First-principles data

| formula | space group | system | theory | remark | result |
|---|---|---|---|---|---|
| gas-phase reaction AlBr3(OH2) → AlBr3 + H2O | - | - | ωB97M-V//PBE0-D3(BJ) | this method missed its lab check | bond dissociation energy at 298 K (as an enthalpy) 106.4 kJ mol⁻¹; reaction free energy at 298 K and 1 bar 68 kJ mol⁻¹; reaction free energy at 500 K and 1 bar 42 kJ mol⁻¹; reaction free energy at 700 K and 1 bar 16 kJ mol⁻¹ |
| α-Al2O3 | - | Cr interstitial defect (Cr_i) | r²SCAN | the guest may have taken a host atom's site | net atomic charge of Cr from Bader analysis, defect charge state +4 2.09 e; net atomic charge of Cr from Bader analysis, defect charge state +3 1.86 e |
| SiI/IrSi(011), Si-terminated, axes b < a < c | - | - | rev-vdW-DF2 | an adsorbate has partly split; some starts fell apart, so it may be short-lived | d(Si_ads–Ir_surf), shortest 2.33 Å; d(I_ads–Si_surf), shortest 2.57 Å; Si–I bond length in the adsorbate 3.10 Å |
| F–La pair (neutral atoms, isolated) | - | most stable electronic state found within the spin-unrestricted approach | scalar-relativistic r2SCAN | - | expectation value of the total spin-squared operator S² at r = 1.2 Å 0.82; expectation value of the total spin-squared operator S² at r = 1.3 Å 0.80; expectation value of the total spin-squared operator S² at r = 1.4 Å 0.77; expectation value of the total spin-squared operator S² at r = 1.5 Å 0.76; expectation value of the total spin-squared operator S² at r = 1.6 Å 0.77 |
| non-crystalline Ga2O3 | - | random O atom, no defects introduced | r2SCAN with half a core hole | such values missed their lab check; a learned potential made the glass | 32-site average of the O K-shell photoabsorption threshold Eth (0.25 Mb crossing, 1 eV smearing, calibrated to the experimental ZnO peak position) 532.98 eV; O K-edge XANES onset energy (minimum across 32 sites, 0.25 Mb cross-section criterion, 1 eV broadening, energy scale aligned with the measured ZnO peak) 532.26 eV; onset energy E_onset of the O K absorption edge at 0.25 Mb (largest of 32 site values, 1 eV broadening, calibrated against the measured ZnO peak) 533.96 eV; 1σ scatter of the O K-edge XAS onset over 32 sites 0.34 eV; photon energy at which the O K-edge absorption cross-section rises to 0.25 Mb (mean of the 28 sites where the absorber is bonded to 3 Ga, 1 eV broadening, calibrated on the experimental ZnO peak) 533.01 eV; photon energy at which the O K-edge absorption cross-section rises to 0.25 Mb (mean of the 4 sites where the absorber is bonded to 4 Ga, 1 eV broadening, calibrated on the experimental ZnO peak) 532.81 eV |
| SiICH2CHCH2* → SiCH2CHCH2* + I* on the Si-terminated CoSi2(111) surface | - | - | r2SCAN+rVV10//rev-vdW-DF2 | the same calculation in rev-vdW-DF2 missed its lab check | Ea from the adsorbed reactant 0.52 eV |
| bare TiN(100) surface | - | reaction MoO2Br2 → MoO2Br* + Br* at a full inhibitor layer of bis(dimethylamino)dimethylsilane (bound by SiMe2(NMe2)2 → SiC4H12N* + C2H6N*; 1.1 per nm²), less one molecule per cell,, simulation cell cross-section 1.78 nm² | r2SCAN+rVV10 | its electronic state is in doubt | interatomic distance between the reacting molybdenum and bromine atoms at the transition state 4.00 Å; interatomic distance between the reacting molybdenum and nitrogen atoms at the transition state 2.06 Å; interatomic distance between the reacting bromine and titanium atoms at the transition state 2.78 Å |
| rutile-type TiO2 with 1 substitutional Zn on the Ti sublattice and 1 vacancy on the O sublattice per 8-formula-unit cell | - | lowest-energy config. found, stress = 0, SG Cm | PBEsol | not checked against measurements | min. optical phonon freq. at Γ (23 atoms/cell, no NAC) 62 cm^-1; maximum optical phonon frequency at Γ (23-atom cell, LO–TO splitting neglected) 842 cm^-1 |
| H_i in a-In-Ga-Zn-O (In:Ga:Zn = 2:3:1) | - | S7 (174-atom structural model) | HSE06 (relaxed in HSE06) | a learned potential made the glass; not checked against measurements; the RPA puts such levels lower in energy | energy below the CB edge at which the formation energies of the most stable +1 site and the most stable -1 site cross (hydride only for charge -1) -0.73 eV; EC − ε(+1/-1) with each charge state at its lowest-energy site -0.65 eV |
| indium gallium zinc oxide InGaZnO4 | P2/m | Mn-on-Ga substitution (MnGa), Ga and Zn ordered in rows, charge +2, spin 1, about Cs symmetry, nucleus: Zn with 4 O at 1.95 to 2.12 Å, 3.38 Å from the atom with the most spin, mean of 2 alike | PBEsol on HSE06 geometries | the isotropic part lacks core polarization | isotropic part of the zinc-67 hyperfine coupling 1.70 MHz; axial hyperfine parameter b(⁶⁷Zn) (where A∥ = a + 2b) -0.17 MHz |
| HfO2 on GaAs(110) | - | As atom (bonded to 3 Ga at 2.45 to 2.51 Å; 0.6 Å into the GaAs from the interface) in a stack | r2SCAN ΔSCF on HSE06 geometries | atoms' shifts narrowly missed their lab check; one small model of the interface | ΔEB(As 3d) referenced to the average line position inside the GaAs -0.22 eV |
| SiGe (space group F-43m) doped with B to 1.5×10²¹ cm⁻³ (6.25% substitution of Si) | - | periodically doped ordered alloy, neutral impurities, r2SCAN cell parameters from before doping, excluding SOC | TASK on r2SCAN geometries | the same calculation in HSE06 missed its lab check | calculated energy gap change of the dopant-free host with an equal number of holes in a homogeneous neutralizing background 0.035 eV; hole optical mass in the jellium-doped pure host at equal carrier density 0.322 mₑ; bare plasma frequency ωp of the pristine host at equal hole density in a uniform neutralising background 2.50 eV |